First-principles data

Q: What does HSE06 + Boltzmann transport with a constant mean free path give for RhTe2 (space group Pa-3, no. 205) (r2SCAN structure) (remark: the same calculation in r2SCAN missed its lab check)?
A: The 295 K ordinary Hall coeff. (low field, − for electrons, + for holes) is -1.74 ×10⁻¹⁰ m³/C.

Q: What does HSE06 hybrid DFT give for F occupying the oxygen site in amorphous 2:3:1 In-Ga-Zn oxide (mean over 8 sites with 1 In + 1 Ga around the defect's anion, Fermi level at the conduction band minimum, against ½F2 and ½O2) (remark: a learned potential made the glass; not checked against measurements; some of its traps are shallow in r2SCAN, and may ionise in a larger cell)?
A: The charged-state formation energy (q = -1) is 0.89 eV.

Q: What does PBE0-D3(BJ)//ωB97X-D3(BJ) give for the gas-phase dissociation Ga(iPr)2 → Ga(iPr) + iPr (remark: not checked against measurements)?
A: The D_0 is 1.08 eV.

Task: estimate the B3LYP-D4/C-PCM result for the aqueous cleavage of the Si-C bond of Si(OH)3-CH2SiH3 (a cluster model of SiC or SiCO) by water (helped by ethylenediamine) (3 further explicit waters, etchant at 1 mol/L, associative path) (remark: this method missed its lab check).
Answer: Gibbs energy change at 25 °C on going from the structure at the foot of the ωB97M-V barrier to the one at its top 127.5 kJ/mol

Task: estimate the ωB97M-V/SMD//B3LYP-D4 with no outer waters result for the uncharged aqueous species [Al(HO2)3(H2O)3] (octahedral, singlet, ligand bound by 3 O, protonated at O ×3; ligand, in any protonation state: peroxide).
Answer: lowest Wiberg bond order from Al to the ligand's O 0.45, highest Wiberg bond order from Al to the ligand's O 0.48, minimum Al–water Wiberg bond order 0.32 and largest Al–water Wiberg bond order 0.33

Q: What does r2SCAN+rVV10 give for perovskite SrHfO3 with 1 Ta for Hf and 1 N for O in 8 formula units (lowest arrangement found, stress-free, space group P1, pseudocubic axes a ≤ b ≤ c) (remark: this method missed its lab check; the cell is polar, so this may be a frozen ferroelectric's response)?
A: The a-axis soft-mode frequency is 196 cm⁻¹, the frequency of the b-polarised soft phonon is 200 cm⁻¹, the soft-mode wavenumber along c is 200 cm⁻¹, the fractional soft-mode contribution to ε_ion along a is 0.37, the soft-mode fraction of the ionic dielectric constant along b is 0.11 and the proportion of the ionic dielectric response along c arising from the soft phonon is 0.20.

Task: estimate the ωB97M-V//r2SCAN+rVV10 result for the reaction O-Sn(NMe2)3* + H → O-Sn(NMe2)2(NMeCH2)* + H2 (hydrogen abstraction by a radical; following O-H* + Sn(NMe2)4 → O-Sn(NMe2)3* + HNMe2; the grafted Sn is bonded to one O of the surface) on α-cristobalite SiO2(101) with 4.9 single silanols per nm² (1.63 nm² cell) (remark: not checked against measurements; no saddle was found).
Answer: ΔE‡_overall, largest rise from any state to a subsequent one, desorption step included 0.18 eV

Task: estimate the HSE06 (partly with r2SCAN force constants) + T-matrix and Boltzmann transport result for the Ag_Si defect in diamond cubic Si (space group Fd-3m, no. 227) (charge +1, no free-carrier scattering, 1e20 defects/cm³) (remark: the same calculation in r2SCAN missed its lab check on dopants that give free carriers; may not be converged in the phonon mesh; rough, as its electronic state depends on the k-points; rough, as an atom is too loosely held to be harmonic; the force constants are rough).
Answer: phonon thermal conductivity at room temperature with mean free paths limited to 20 nm by boundary scattering 11.6 W m-1 K-1, phonon thermal conductivity at room temperature with mean free paths limited to 100 nm by boundary scattering 18.7 W m-1 K-1 and phonon thermal conductivity at room temperature with mean free paths limited to 1000 nm by boundary scattering 23.3 W m-1 K-1

Task: estimate the ωB97M-V/SMD//B3LYP-D4 result for the fourth transition state in the aqueous cleavage of the Si-O bond of Si(OSiH3)(OH)2-OSiH3 (a cluster model of SiO2) by NH3 (3 further explicit waters, etchant at 1 mol/L, associative path; at this point: Si-O breaks).
Answer: Si-O WBO (bond to leaving group) 0.23, partial charge on the central Si from IAO population analysis 1.81 e and IAO atomic charge on the departing O atom -0.85 e

Task: estimate the rev-vdW-DF2 result for the reaction MoCl5* + SiCl3* → MoCl4* + SiCl4* on Si-terminated tetragonal MoSi2(112) (remark: a lower path, on which other bonds change too, may exist; further bonds break past the saddle).
Answer: stretched Mo-Cl bond length in the TS geometry (bond breaking) 2.58 Å, chlorine-silicon distance in the activated complex (bond being formed) 2.52 Å, magnitude of the TS imaginary frequency with the slab atoms held fixed 100 cm⁻¹, q_Bader(ads) at the TS -2.38 e and E_ZPE(TS) − E_ZPE(IS) -0.02 eV

Q: What does B2GP-PLYP-D3(BJ)//ωB97X-D3(BJ) give for the gas-phase DEA channel SnF4(CO) + e⁻ → SnF4⁻ + CO (remark: not checked against measurements)?
A: The E_th (thermochemical, 0 K) is -2.20 eV.

Task: estimate the PBEsol+SOC + Landauer transport result for F at the Σ = 5 (310)[001] symmetric tilt grain boundary in bcc W (interstitial, 3.15 solute atoms per nm²) (remark: the same calculation in r2SCAN missed its lab check on pure metals' clean boundaries; may not be converged).
Answer: solute-induced increase in specific grain boundary resistance 0.28 fΩ m², area-specific resistance 1.52 fΩ m², mean electron reflection probability 55.0 % and area-normalized Landauer conductance 0.3627 ×10¹⁵ S/m²

Task: estimate the RPBE//r2SCAN+rVV10 result for the removal of one surface atom as MoO3(g) on 2D MoS2 (one monolayer thick) after swapping 11.5 S atoms per square nanometre for O (1.40 nm² cell) (remark: not checked against measurements; an upper bound; its electronic state is in doubt).
Answer: energy of removal at the most favourable site found, using surface ligands where any are needed 8.48 eV

Task: estimate the r2SCAN+rVV10 result for the reaction Zn* + F* + HCl(g) → ZnCl* + HF(g) at the added Zn atom (originally bonded to 5 F) on ZnF2(110) with one added ZnF2 unit (1.65 nm² cell) (remark: not checked against measurements).
Answer: ligand uptake energy (negative = exothermic) -0.41 eV

Task: estimate the r2SCAN+rVV10 result for single Mg atom on free-standing graphene with a six-atom vacancy (one ring removed) whose 6 edge atoms are each terminated by one F (remark: not checked against measurements; a trap on the path costs more to leave).
Answer: out-of-plane migration barrier through the layer from the landing site 0.04 eV

Q: What does LC-ωPBE-D3(BJ)/SMD//B3LYP-D4 give for the aqueous cleavage of the Si-O bond of Si(OH)2-O in the ring Si(OH)2O(SiH2O) (a cluster model of strained SiO2) by acid hydrolysis with H3O⁺ (3 further explicit waters, etchant at 1 mol/L, associative path) (remark: this method missed its lab check; probably too high, as the hydronium must stay beside the bond)?
A: The Gibbs free energy of the product complex relative to the separated reactants at 25 °C is -58.5 kJ/mol.

Q: What does r2SCAN+rVV10 on r2SCAN geometries give for (01-12) cleavage of AlN (space group P63mc, no. 186) (wurtzite structure, a corrugated cut whose sides interlock by 0.61 Å, with N outermost on both sides) (remark: not checked against measurements; may depend on the slab's thickness)?
A: The relaxed cleavage energy (sum over both faces, 1×1 cell) is 7.99 J/m2.

Task: estimate the CCSD(T)//ωB97X-D3(BJ) result for dissociative ionization of gaseous Cu(O2CH) by electron impact yielding Cu⁺ + O2CH + 2 e⁻ (remark: not checked against measurements).
Answer: E_th (thermochemical, 0 K) 11.60 eV

Q: What does HSE06 + Boltzmann transport with a constant mean free path give for SrPtGe3 (space group I4mm, no. 107) (r2SCAN structure) (remark: the same calculation in r2SCAN missed its lab check)?
A: The apparent carrier density 1/(e·abs(⟨R_H⟩)) at 295 K is 3.56 ×10²² cm⁻³ and the μ_H(295 K) per nm of mean free path is 1.00 cm²/(V s).

Q: What does r2SCAN+rVV10 give for a freestanding (112)-oriented tetragonal ZrO2 (P42/nmc) thin film with a thickness of 12 cation layers (indexed on a 3.6 × 3.6 × 5.2 Å cell, bare) (remark: not checked against measurements)?
A: The average cation Bader charge in cation layer 1 from the surface (averaged over both surfaces) is 2.60 e, the average cation Bader charge in cation layer 2 from the surface (averaged over both surfaces) is 2.66 e, the average cation Bader charge in cation layer 3 from the surface (averaged over both surfaces) is 2.69 e, the average cation Bader charge in cation layer 4 from the surface (averaged over both surfaces) is 2.68 e, the average cation Bader charge in cation layer 5 from the surface (averaged over both surfaces) is 2.69 e and the average cation Bader charge in cation layer 6 from the surface (averaged over both surfaces) is 2.69 e.

Task: estimate the rev-vdW-DF2 result for anti-CdI2-type Ta2C.
Answer: shortest C-C interatomic distance 3.111 Å, shortest carbon-tantalum distance 2.191 Å and shortest Ta-Ta interatomic distance 3.026 Å

Q: What does HSE06 ΔSCF on r2SCAN+rVV10 geometries give for a C atom (in CH3; bonded to 3 H, and to Al of the surface; one of 2 alike) of reacted GaMe3 (split into CH3Ga (on O) and 2 × CH3 (on Al)) on bare alpha-Al2O3 (0001) (coverage 0.73 per nm²) (remark: its lab check passed, but had no case like this; other products may be lower)?
A: The C 1s BE (vs. E_vac of the adsorbate-free surface, one-point calibration to experiment) is 287.85 eV.

Q: What does r2SCAN meta-GGA give for a free-standing (0001) slab, 1.71 nm thick, of Ru (space group P63/mmc, no. 194) (8 atomic layers, with 7.9 N atoms/nm² adsorbed in an ordered layer on the top face, 300 K, current along [11-20], by projection on atomic spheres)?
A: The fraction of the ballistic conductance carried by the adsorbed N atoms is 1.1 %, the relative contribution of atomic layer 1 from the top to the ballistic conductance is 12.0 %, the relative contribution of atomic layer 2 from the top to the ballistic conductance is 12.3 %, the relative contribution of atomic layer 3 from the top to the ballistic conductance is 10.8 %, the relative contribution of atomic layer 4 from the top to the ballistic conductance is 11.7 % and the relative contribution of atomic layer 5 from the top to the ballistic conductance is 12.2 %.

Q: What does HSE06-D3(BJ)//r2SCAN+rVV10 give for a neutral C atom on Si's site in clean Si(001)-2×1, strained by −1.5% in its plane (2.29 nm² cell) (remark: its k-points omit Γ, so the gap may be too wide)?
A: The calculated gap of the thin slab with its surface states (with C in the top atomic layer) is 0.99 eV, the highest occupied level of the slab (with C in the top atomic layer, relative to vacuum) is -5.42 eV, the lowest unoccupied level of the slab (with C in the top atomic layer, relative to vacuum) is -4.43 eV, the calculated gap of the thin slab with its surface states (with C in the second atomic layer) is 0.95 eV, the highest occupied level of the slab (with C in the second atomic layer, relative to vacuum) is -5.47 eV and the lowest unoccupied level of the slab (with C in the second atomic layer, relative to vacuum) is -4.52 eV.